hexafluoroacetylacetone (enol) adsorbed on bare Co(0001), coverage 0.68 per nm², intact; rev-vdW-DF2 (remark: the same calculation in r2SCAN+rVV10 missed its lab check); adsorption energy, defined as E(adsorbate/surface) − E(surface) − E(free adsorbate) -1.52 eV